Relaxed structures from a DFT study of the aqueous half-reaction [WO3F(OH)]²⁻ + H2O + e⁻ ⇌ [WO2F(OH)3]³⁻

They can include metastable forms and fragments. Learned potentials proposed many of the starting structures.

A dissolved species (1 F, 3 H, 5 O and 1 W atoms, charge -3, doublet), relaxed in B3LYP-D4 in a continuum of water:
10
pbc="F F F"
W -0.442 0.343 -0.204
F 1.581 0.784 0.318
O -1.984 -0.528 -0.493
O 0.29 0.005 -2.124
O -0.892 0.802 1.776
O 0.398 -1.555 0.438
O -0.643 2.133 -0.632
H 0.863 -0.775 -2.129
H -0.488 0.154 2.371
H 1.315 -1.363 0.678

A dissolved species (1 F, 3 H, 5 O and 1 W atoms, charge -3, doublet), relaxed in B3LYP-D4 in a continuum of water:
10
pbc="F F F"
W -0.27 0.448 -0.139
F 1.62 0.846 0.707
O -1.727 -0.383 -0.772
O 0.729 0.442 -1.964
O -0.987 0.584 1.808
O 0.567 -1.53 0.318
O -0.519 2.28 -0.323
H 1.319 -0.324 -2.021
H -0.662 -0.159 2.337
H -0.071 -2.204 0.049

A dissolved species (1 F, 3 H, 5 O and 1 W atoms, charge -3, doublet), relaxed in B3LYP-D4 in a continuum of water:
10
pbc="F F F"
W 0.056 0.288 -0.228
F -1.93 0.117 0.458
O -0.46 1.791 -1.193
O 0.341 1.497 1.441
O -0.565 -0.931 -1.787
O 0.072 -1.471 1.083
O 1.804 0.019 -0.516
H 0.972 -1.823 1.121
H 0.28 0.97 2.252
H -0.569 -0.457 -2.632

A dissolved species (1 F, 1 H, 4 O and 1 W atoms, charge -3, doublet), relaxed in B3LYP-D4 in a continuum of water:
7
pbc="F F F"
W 0.277 0.085 -0.163
F 2.081 0.36 -1.203
O -1.513 -0.065 0.863
O -0.387 -0.744 -1.656
O 1.254 -0.616 1.222
O 0.045 1.964 -0.11
H -1.757 -0.984 1.046

A dissolved species (1 F, 3 H, 5 O and 1 W atoms, charge -3, doublet), relaxed in B3LYP-D4 in a continuum of water:
10
pbc="F F F"
W 0.058 -0.204 -0.672
F -1.859 -0.109 -1.483
O -0.013 -2.018 -0.768
O -0.237 1.804 0.036
O 0.72 0.541 -2.203
O 1.908 -0.206 0.223
O -0.841 -0.4 1.321
H -0.669 1.748 0.9
H 1.86 0.182 1.11
H -0.927 -1.338 1.536

A dissolved species with 12 outer waters (1 F, 27 H, 17 O and 1 W atoms, charge -3, doublet), relaxed in B3LYP-D4 in a continuum of water:
46
pbc="F F F"
W 0.219 -0.149 0.1
F 2.13 0.671 0.695
O -1.305 -1.05 -0.094
O 1.328 -1.295 -1.18
O -0.513 1.197 1.475
O 0.803 -1.41 1.74
O 0.188 1.209 -1.197
H 1.741 -2.053 -0.733
H -0.369 0.901 2.386
H 1.336 -0.95 2.408
O -1.996 2.586 -1.522
H -2.377 2.644 -0.616
H -1.12 2.09 -1.377
O 2.669 0.521 3.262
H 3.535 0.101 3.359
H 2.552 0.64 2.287
O -2.839 2.39 1.141
H -3.513 1.695 1.111
H -1.973 1.907 1.312
O 2.816 -0.31 -3.172
H 2.21 0.393 -3.501
H 2.274 -0.741 -2.451
O -1.427 4.998 -2.647
H -2.235 5.527 -2.58
H -1.658 4.132 -2.219
O -3.243 -1.205 1.768
H -3.261 -0.352 2.227
H -2.562 -1.093 1.054
O 1.943 -3.526 0.718
H 1.574 -2.71 1.19
H 2.788 -3.717 1.15
O -3.098 -0.001 -1.955
H -2.484 -0.438 -1.321
H -2.816 0.938 -1.916
O -1.16 -2.699 3.012
H -1.973 -2.255 2.689
H -0.424 -2.185 2.569
O 4.079 1.13 -1.105
H 3.728 0.656 -1.893
H 3.381 0.985 -0.426
O -0.378 -4.935 1.507
H -0.754 -4.204 2.051
H 0.473 -4.56 1.193
O 0.916 1.671 -3.633
H 0.18 1.384 -4.192
H 0.616 1.471 -2.678
